Q: What does LDA give for TaNb5P6 (Imm2, no. 44) (ε_biax = +1.2% in the (010) plane)?
A: The average DOS within approximately ±0.4 eV of the Fermi level is 0.278 states/eV per atom.

Task: estimate the GGA-PBEsol result for FeNiO2 (Fd-3m, no. 227) (remark: not the ground state).
Answer: average DOS within approximately ±0.4 eV of the Fermi level 0.905 states/eV per atom, spin polarization near the Fermi level -78.08 % and maximum site-projected spin moment 3.612 μB

Q: What does GGA-PBEsol give for NbNi9Ga2 (P4/mmm, no. 123) (remark: doubtful)?
A: The average DOS within approximately ±0.4 eV of the Fermi level is 0.536 states/eV per atom.

Task: estimate the AM05 result for La3Sn4 (Cmcm, no. 63).
Answer: average DOS within approximately ±0.4 eV of the Fermi level 0.526 states/eV per atom

Task: estimate the r²SCAN result for LaRu4P12 (Im-3, no. 204).
Answer: average DOS within approximately ±0.4 eV of the Fermi level 0.209 states/eV per atom

Q: What does RPBE give for Mn2Rh2SbPb3 (Pm)?
A: The average DOS within approximately ±0.4 eV of the Fermi level is 0.562 states/eV per atom and the maximum site-projected spin moment is 3.577 μB.

Q: What does LDA give for Ta2WMoSe8 (Pmm2, no. 25) (ε_biax = +3.6% in the (010) plane) (remark: doubtful)?
A: The average DOS within approximately ±0.4 eV of the Fermi level is 0.462 states/eV per atom.

Task: estimate the LDA result for Ni2SnBi (P-6m2).
Answer: average DOS within approximately ±0.4 eV of the Fermi level 0.558 states/eV per atom

Task: estimate the PW91 result for cubic potassium cobalt fluoride (remark: not the ground state; doubtful).
Answer: average DOS within approximately ±0.4 eV of the Fermi level 0.770 states/eV per atom

Q: What does GGA-PBE give for ZnMnSeTe (Pm, no. 6)?
A: The average DOS within approximately ±0.4 eV of the Fermi level is 0.359 states/eV per atom and the maximum site-projected spin moment is 4.404 μB.

Task: estimate the r²SCAN result for ordered Zr0.125Ti0.875Si (Pmmm, no. 47) (uniaxial strain ε = +2% along [100]).
Answer: average DOS within approximately ±0.4 eV of the Fermi level 0.524 states/eV per atom

Q: What does GGA-PBEsol give for Ag2CuSn3 (P6_3/mmc, no. 194)?
A: The average DOS within approximately ±0.4 eV of the Fermi level is 0.335 states/eV per atom.